Computed values

SrAl2HfO6 (Imm2), -1.5% uniaxial strain along [100]
functional: GGA-PBE
longest distance from Sr to its first shell of neighbours: 2.507 Å
mean transverse strain: 0.330 %

SrHfMo2P6 (Pma2)
functional: GGA-PBEsol
longest distance from Sr to its first shell of neighbours: 3.290 Å

Sr2HfRuO6 (C2/m), +3% biaxial strain in the (001) plane
functional: r²SCAN
longest distance from Sr to its first shell of neighbours: 3.099 Å
strain normal to the (001) plane: -2.871 %

BaSrTi2O6 (Amm2), at 6 GPa
functional: GGA-PBEsol
longest distance from Sr to its first shell of neighbours: 2.766 Å
change in volume: -3.561 %